DFT results

solid Re(C10H15)(CO)3 (C10H15 has SMILES CC1=C(C)CC(C)=C(C)[CH-]1), molecular crystal, space group P21/c, 4 formula units per primitive cell, hypothetical packing copied from the Mn analogue | r2SCAN-D4//rev-vdW-DF2 (remark: the same calculation in rev-vdW-DF2 missed its lab check on differences between like compounds; melting and decomposition are ignored; this method overstates metal-organics' vapor pressures, on average over tenfold) | log10 of the vapor pressure in Pa (25 °C) 0.6 | log10 of the vapor pressure in Pa (75 °C) 2.8 | log10 of the vapor pressure in Pa (125 °C) 4.4 | sublimation temperature at a vapor pressure of 1 Torr 332 K
[Ru(C<sub>3</sub>H<sub>3</sub>O<sub>4</sub>)(H<sub>2</sub>O)<sub>4</sub>]⁺ dissolved in water, octahedral, singlet, ligand bound by 2 carboxyl O, protonated at carboxyl O; ligand, in any protonation state: malonate | ωB97M-V/SMD//B3LYP-D4 with no outer waters | HOMO energy -8.033 eV | LUMO energy (may be a diffuse state) 0.474 eV | continuum solvation energy -403.5 kJ/mol | dipole moment (about the center of mass) 16.61 D
amorphous oxide of In and Zn in the atomic ratio 5:1, In atom (bonded to 5 O at 2.04 to 2.29 Å), defect-free, quenched sample 4 | LAK on r2SCAN geometries (remark: such values missed their lab check, which had only other elements; a learned potential made the glass) | quadrupole coupling C_Q of ¹¹⁵In -191 MHz
the reaction Si2H6* → SiH3SiH2* + H* on Rh(111) precovered with 2.5 Me-amd per nm², 1.57 nm² cell, Me-amd: N,N'-dimethylacetamidinate | RPBE//rev-vdW-DF2 (remark: an adsorbate has partly split; the saddle has no imaginary mode on a rigid slab; the saddle is mainly another motion than the bond's breaking; further bonds break past the saddle) | reverse activation barrier from the separately adsorbed products 3.31 eV
chd adsorbed on Ir(111) precovered with 2.5 Me-amd per nm², 1.61 nm² cell, Me-amd: N,N'-dimethylacetamidinate, chd: 1,3-cyclohexadiene | r2SCAN+rVV10//rev-vdW-DF2 (remark: the same calculation in rev-vdW-DF2 missed its lab check on clean surfaces; the clean surface's cell may differ in width) | change in adsorption energy from the clean surface (positive if weaker) 0.87 eV
α-cristobalite SiO<sub>2</sub>(101) with a single-silanol density of 4.9 nm⁻², reaction O-GeH3* + NH3 → O-GeH2(NH2)* + H2 (co-reactant's ligand exchange; following O-H* + Ge2H6 → O-GeH3* + GeH4; the grafted Ge is bonded to one O of the surface; GeH3 = germyl), 1.63 nm² cell | transition-state theory on rev-vdW-DF2//r2SCAN+rVV10 (remark: r2SCAN+rVV10 missed its lab check on barriers) | log10 of the rate constant of crossing the barrier in s⁻¹ (from the adsorbed state, 300 °C) -4.0 | log10 of the rate constant of crossing the barrier in s⁻¹ (from the adsorbed state, 400 °C) -1.9
reactant complex (RC) for the ligand-exchange reaction AlH(C<sub>2</sub>H<sub>5</sub>)(CH<sub>3</sub>) + Zn(C<sub>2</sub>H<sub>5</sub>)<sub>2</sub> → AlH(C<sub>2</sub>H<sub>5</sub>)<sub>2</sub> + Zn(C<sub>2</sub>H<sub>5</sub>)(CH<sub>3</sub>) in the gas phase, singlet | PBE0-D3(BJ)//ωB97X-D3(BJ) (remark: not checked against measurements) | enthalpy at 298 K relative to the separated reactants -96.7 kJ/mol
gas-phase dissociative electron attachment e⁻ + SeMePh → SeMe⁻ + Ph | PBE0-D3(BJ)//ωB97X-D3(BJ) (remark: not checked against measurements) | thermochemical threshold energy at 0 K 1.48 eV
shorted capacitor of tetragonal (P4mm) BaTiO<sub>3</sub> (001) on SrO-ended SrRuO<sub>3</sub>(001) and under Ir(001), 17 cation planes thick, ending in TiO2, cubic perovskite SrRuO3 and fcc Ir strained to fit the film, abrupt single-domain model, polarized away from the top interface | PBEsol on r2SCAN+rVV10 geometries (remark: the same calculation in HSE06 missed its lab check; sensitive to spin; a band edge is near the Fermi level in r2SCAN+rVV10, so carriers may spill into the film) | electron barrier (interface that the polarization points away from) 0.31 eV | electron barrier (interface that the polarization points toward) -0.01 eV | hole barrier (interface that the polarization points away from) 1.51 eV | hole barrier (interface that the polarization points toward) 1.82 eV
ordered Mg<sub>0.5</sub>Zn<sub>0.5</sub>Se (#115), interstitial Ar (Ar<sub>i</sub>), an ordered alloy | r2SCAN+rVV10 with HSE06 band edges (remark: the carriers may be the host's own; a lower state may be missing) | zero phonon line (electron capture at charge +2) 2.18 eV | relaxation energy (electron capture at charge +2) 1.45 eV | mean phonon energy (electron capture at charge +2) 24 meV | lower bound on the Huang Rhys factor (electron capture at charge +2) 61.0 | classical barrier to nonradiative capture (electron capture at charge +2) 0.09 eV | emission width at 300 K (electron capture at charge +2) 0.67 eV
anatase TiO2 (I41/amd), vacancy of Ti, net spin 0 μB at charge -2 and 1 μB at charge -3, in a metastable form at charge -2 | DD-r2SCAN (remark: one charge is never the lowest (negative U); a lower electronic state was found; one vibration describes it poorly; such values missed their lab check) | Huang Rhys factor (charge -2, from the geometry of charge -3) 27 | effective phonon energy (charge -2, along the -2/-3 configuration coordinate) 84 meV | effective phonon energy (charge -3, along the -2/-3 configuration coordinate) 40 meV
clean (110) surface of tungsten, O atom (in CO; bonded to C, and to W of the surface) of the adsorbed product of the step Ni(CO)4 → Ni(CO)3* + CO*, coverage 0.88 per nm² | r2SCAN ΔSCF on r2SCAN+rVV10 geometries (remark: not checked against measurements; the product may have lower forms) | core-level O 1s binding-energy shift (relative to O bonded to C in gaseous Ni(CO)4, after adding the adsorbate-free surface's work function) -4.38 eV | initial-state part of the O 1s shift (relative to O bonded to C in gaseous Ni(CO)4, after adding the adsorbate-free surface's work function) -0.79 eV | final-state (screening) part of the O 1s shift (relative to O bonded to C in gaseous Ni(CO)4, after adding the adsorbate-free surface's work function) -3.59 eV